Calculated properties

## Ca2CdSO6 in R-3, rhombohedral
B1WC results
volume: 10.9 Å³/atom

## TiSTe in P-6m2, hexagonal
DFT-PBEsol results
remark: doubtful: it includes the strain energy of another functional's geometry
formation energy: -0.86 eV/atom

## CuBi2CrO6 in C2/m, monoclinic
DFT-r2SCAN results
density: 8.584 g/cm³
mean distance to the nearest neighbour: 1.989 Å
lattice constant a: 9.934 Å
lattice constant b: 5.307 Å
lattice constant c: 5.198 Å
β of the conventional cell: 117.3 °

## B2AsN in P-4m2, tetragonal, (001) in-plane biaxial strain of +1.5%, no out-of-plane cell relaxation
SG4 results
lowest optical phonon at the zone centre (negative if imaginary): 298.0 cm⁻¹